crystal  symmetry  method  result
monoclinic Cs₃NaU₂Te₆  C2/m  r2SCAN+rVV10  avg. Bader vol. (Cs) 40.5 Å^3; avg. Bader vol. (Na) 10.6 Å^3; avg. Bader vol. (U) 23.3 Å^3; avg. Bader vol. (Te) 50.5 Å^3
BaMg3Au  Pm-3m  r2SCAN meta-GGA  plasma frequency ωp 2.86 eV; Fermi velocity vF (rms) 5.82 ×10⁵ m/s; ρ0λ product 38.0 ×10⁻¹⁶ Ω m²; spin polarisation of the current 47 %
tetragonal Y₅Co₂Rh  I4/mcm  r2SCAN meta-GGA  relative change in magnetic moment per unit volumetric strain, (dM/M)/(dV/V) 2.49; bulk modulus B 69.3 GPa
tetragonal SrAu₂GaAl  P4/nmm  r2SCAN meta-GGA  volume-normalised absorption cross-section of a small spherical particle in water over 400–700 nm 22 μm²/μm³; volume-normalised absorption cross-section of a small spherical particle in water over 700–1350 nm 5.5 μm²/μm³
MoCr2MnAl2  P4mm  r2SCAN meta-GGA  R(450 nm) 53 %; R(550 nm) 55 %; R(633 nm) 52 %; R(650 nm) 52 %
monoclinic CsRb₂KCl₄  P2/m  r2SCAN+rVV10  avg. Bader vol. (Cs) 38.1 Å^3; avg. Bader vol. (Rb) 29.0 Å^3; avg. Bader vol. (K) 23.1 Å^3; avg. Bader vol. (Cl) 40.0 Å^3
monoclinic Nb₂BeGe  P2₁/m  r2SCAN meta-GGA  plasma frequency ωp 3.50 eV; Fermi velocity vF (rms) 5.54 ×10⁵ m/s; ρ0λ product 23.0 ×10⁻¹⁶ Ω m²; ħω_p,min 3.10 eV; plasma frequency along the direction where it is highest 3.77 eV; ρλ product along the best axis 21.3 ×10⁻¹⁶ Ω m²
ZnGa2SiAs4  I-42m  r2SCAN meta-GGA  calculated direct-gap volume deformation potential aV -7.62 eV; bulk modulus B 74.7 GPa
monoclinic Cs₃GdO₃  C2/m  r2SCAN+rVV10  Weiss constant θ -4.7 K
Ba3Mn2RuO9  R3m  r2SCAN+U shifted to the HSE06 gap  n(0) 2.34; ε∞ 5.50; n(589 nm) 2.56; long-wavelength birefringence 0.205; birefringence at 589 nm 0.370; direct absorption onset at α = 1 μm⁻¹ 2.18 eV
monoclinic C₁₂H₁₂N₂OS  P2₁  r2SCAN+rVV10  E_f -0.10 eV atom⁻¹
Nb10Ge6C  P-31m  r2SCAN meta-GGA  avg. Bader vol. (Nb) 14.8 Å^3; avg. Bader vol. (Ge) 18.5 Å^3; avg. Bader vol. (C) 11.6 Å^3